Simulation summary

Y2MoTe3O12 in Pnma, no. 62, v_Mo (q = 0) defect, μ_Mo at the Mo-rich limit / r2SCAN+rVV10 / unrelaxed formation energy E_f 17.44 eV / change in total magnetization 2 μB
(101) Ti2Pt2GaSb surface in I-42d, no. 122, terminated by half a plane of Pt, with TiSb, Pt and TiGa beneath / DFT-r2SCAN / calculated Eg(surface) 0.19 eV
(102) NiPt3 surface in P4/mmm, no. 123, Pt-terminated, with NiPt beneath / DFT-r2SCAN / magnetization integrated within the sphere around each topmost Pt atom 0.23 μB / magnetization integrated within the sphere around each topmost Ni atom 1.16 μB
HgZn2Se3 in Cc, no. 9, Zn_i defect / r2SCAN+rVV10 with HSE06 band edges (remark: further charges may be stable) / (2+/+) CTL above the VBM 1.41 eV / (2+/+) CTL below the CBM 0.03 eV / (+/0) CTL above the VBM 1.43 eV / (+/0) CTL below the CBM 0.01 eV
(101) ordered K0.75Li0.25Si surface in Pnma, no. 62, terminated by 2 K, with K beneath, from the bulk band edges / DFT-HSE06 / conduction band minimum below the vacuum level 0.8 eV
Sm(IO3)3 in P2_1/c, no. 14, O_i defect / DFT-HSE06 (remark: further charges may be stable; 4f levels left out) / (2+/0) CTL above the VBM 1.63 eV / (2+/0) CTL below the CBM 3.36 eV / (0/2−) CTL above the VBM 2.78 eV / (0/2−) CTL below the CBM 2.21 eV
(101) Ba8Sb4H2O surface in I4/mmm, no. 139, Ba-terminated, with Sb, Ba and H beneath, from the bulk band edges / DFT-HSE06 / conduction band minimum below the vacuum level 1.6 eV
Sr2MgReO6 in I4/m, (101) surface, ending in half a plane of Mg over O / DFT-r2SCAN / magnetization integrated within the sphere around each topmost Re atom 0.37 μB
3R-NbSe2, Al as a dilute alloying solute / r2SCAN+rVV10 (remark: it replaces Nb; with a chemical potential of -2.66 eV for the replaced atom) / E_sol relative to the pure solute element -0.40 eV
CaMg2N2 in P-3m1, no. 164, C_N defect / r2SCAN with HSE06 band edges / no-phonon line energy for electron trapping by the defect in charge state 0 1.80 eV / Franck–Condon shift for electron capture at charge 0 0.63 eV / mean phonon energy Eph for capture of an electron by the 0 charge state 58 meV / S (Huang–Rhys, lower bound) for e⁻ capture at q = 0 10.8 / classical barrier for electron capture by multiphonon emission at a center of charge 0 0.55 eV / peak photon energy emitted if electron capture by the 0 charge state is radiative 1.18 eV
Sc6WO12 in R-3, no. 148, O_i defect / r2SCAN with HSE06 band edges / (2+/+) CTL above the VBM 0.53 eV / (2+/+) CTL below the CBM 4.12 eV / (+/0) CTL above the VBM 1.12 eV / (+/0) CTL below the CBM 3.53 eV / (0/2−) CTL above the VBM 1.98 eV / (0/2−) CTL below the CBM 2.68 eV
Mo3Al8 in C2/m, no. 12, Sn as a dilute alloying solute / DFT-r2SCAN (remark: it replaces Al) / dissolution energy at saturation 0.58 eV / volume change 6.4 Å³ per solute atom
CuBeGaSe3 in Cm, N on Se's site, site 2a at 0.18 0 0.41 / DFT-HSE06 / (0/−) CTL above the VBM 0.12 eV / (0/−) CTL below the CBM 1.67 eV
wurtzite AlSb in P6_3mc, no. 186, Al_Sb defect / r2SCAN+rVV10 with HSE06 band edges (remark: further charges may be stable) / ZPL energy for hole capture by the -2 charge state 0.84 eV / lattice relaxation energy for hole capture by the -2 charge state 0.15 eV / average phonon energy for hole capture in charge state -2 32 meV / Huang–Rhys factor (lower bound) for hole capture in the -2 charge state 4.7 / classical activation energy for non-radiative capture of a hole by the defect with charge -2 0.82 eV / free-to-bound emission peak (radiative hole capture, initial q = -2) 0.70 eV
Pb(OH)I in Pnma / r2SCAN with HSE06 band edges (remark: only lower bounds) / p-type doping limit above the VBM 0.66 eV / n-type doping limit below the CBM 1.45 eV
Sr2TeF2 in I4/mmm, F vacancy / r2SCAN with HSE06 band edges / number of unpaired spins in charge state +1 0.00 / number of unpaired spins in charge state 0 1 / number of unpaired spins in charge state -1 0.00
ordered CdTe0.75S0.25 in Pmn2_1, no. 31, H_i defect / DFT-HSE06 / (+/−) CTL above the VBM 1.48 eV / (+/−) CTL below the CBM 0.16 eV
CaWO4 in I4_1/a, no. 88, W_i defect / DFT-HSE06 / (4+/3+) CTL above the VBM 2.05 eV / (4+/3+) CTL below the CBM 3.63 eV / (3+/2+) CTL above the VBM 2.33 eV / (3+/2+) CTL below the CBM 3.35 eV / (2+/+) CTL above the VBM 3.49 eV / (2+/+) CTL below the CBM 2.20 eV
(110) Hf2ZrN surface in Cmmm, no. 65, terminated by half a plane of Zr, with Hf beneath / DFT-r2SCAN / isotropic part of the surface stress tensor (positive for tension) 1.6 N/m
Ba2IrCuAl4 in Amm2, no. 38 / DFT-r2SCAN / minimum copper–aluminum bond distance d_min 2.50 Å / minimum iridium–aluminum bond distance d_min 2.53 Å / minimum barium–iridium bond distance d_min 3.22 Å / minimum barium–copper bond distance d_min 3.30 Å
AgGaTeSe in Cc, Ni on Ga's site / r2SCAN+rVV10 with HSE06 band edges / photoluminescence linewidth at 300 K for recombination of a conduction-band electron with the defect in charge state 0 0.20 eV
Ba2Y(CO3)2F3 in Pbcn, no. 60, Dy_Y defect, optimal growth conditions for forming the defect / r2SCAN with HSE06 band edges / formation energy E_f of the defect with charge 0 for a Fermi level at the top of the valence band -0.10 eV
3C-GaP, Te_P-Zn_Ga associate / DFT-HSE06 / binding energy of the complex for Te_P (q = +1) + Zn_Ga (q = -1) → (Te_P-Zn_Ga) (q = 0) (positive if bound) 0.55 eV
(101) NdRh2P2 surface in P4/nmm, no. 129, P-terminated, with Rh beneath / DFT-r2SCAN / surface relaxation Δz of the outer P atoms (relative to the slab center, outward positive) -0.30 Å